Computed values

DFT (r2SCAN) gives an iron interstitial defect in Pb2ZrTiO6 (lead zirconate titanate 50/50) in R3m, No. 160 (remark: this charge state isn't settled) a distance from the Fe atom to its nearest neighbour, O (charge +2) of 1.90 Å and a distance from the Fe atom to its nearest neighbour, O (charge +1) of 2.03 Å.